DFT results

When ordered Si0.5Ge0.25Sn0.25 (P3m1, No. 156) (ε_biax = -3% in the (10-10) plane, all other strains zero) is calculated with HSE, the DOS near EF (about ±0.2 eV) is 0.057 states/eV per atom.